Calculated properties

compound & space group & method & mass density [g cm⁻³] & E_compound − E_competing phases [meV per atom] & cohesive energy (E_coh) [eV per atom] & N(EF) [per eV per atom] \\
\hline
Nb2Co3Be12Ga2 & R-3m, No. 166 & r2SCAN meta-GGA & 5.31 & 89 & 4.29 & 0.50 \\